Computed values

r2SCAN+rVV10 with independent particles and HSE06's gap, at 589 nm gives Cl4 Cs2 I2 Te1 in I4/mmm, No. 139 a birefringence at 589 nm, if that lies below the direct gap of 0.992 and a refractive index at 589 nm, if that lies below the direct gap of 2.59.